DFT results

Ba$_3$Zr$_2$O$_7$ in the Ruddlesden-Popper structure, (001) film at +2% biaxial strain, space group Cmcm, the ideal Ruddlesden-Popper cell's axes a ≤ b by r²SCAN+rVV10 (remark: this method missed its lab check; r2SCAN+rVV10 missed a lab check of how strain shifts anatase's soft mode) → soft-mode wavenumber along a 82 cm-1, soft phonon frequency for polarization along b 82 cm-1, frequency of the c-polarised soft phonon 128 cm-1, relative contribution of the soft mode to the lattice dielectric constant along a 0.41, Δε$_{soft}$/ε$_{ion}$ along b 0.41, proportion of the ionic dielectric response along c arising from the soft phonon 0.12
Nb$_3$Ru$_5$B$_2$ (P4/mbm), r2SCAN structure by HSE → ⟨v$_F$⟩ 5.91 ×10⁵ m/s
4H-silicon carbide, Be$_{\mathrm{Si}}$, 4H polytype, hexagonal (h) Si site, charge -2, no free-carrier scattering, 1e20 defects/cm³, averaged over directions by r²SCAN + T-matrix and Boltzmann transport (remark: this method missed its lab check on dopants that give free carriers; the change in the bonds probably reaches beyond the atoms calculated) → κ$_L$ (300 K, defect mass perturbation only) 365 W/mK
SiH$_4$(ads) → SiH$_3$(ads) + H(ads) on MoSi$_2$(112) (tetragonal, Si termination, O precoverage 12.1 nm⁻²), 1.24 nm² cell by rev-vdW-DF2 (remark: this method missed its lab check on clean surfaces' barriers; the surface itself rearranges; the layer has a lower arrangement that the search missed; the barrier may be too high, as the path starts above the reactants' lowest state; the layer rearranges into a higher form than its reference, and a lower one may exist; may include a further rebuilding of the surface) → forward activation barrier from the adsorbed reactant 1.29 eV, reverse reaction barrier with respect to separately adsorbed products 1.44 eV